Simulation summary

C2HK5N4 [P4/ncc] | r²SCAN+rVV10 | K root mean square displacement (1D RMSD) at 298 K: 0.140 Å | C root mean square displacement (1D RMSD) at 298 K: 0.120 Å | N root mean square displacement (1D RMSD) at 298 K: 0.146 Å | H root mean square displacement (1D RMSD) at 298 K: 0.190 Å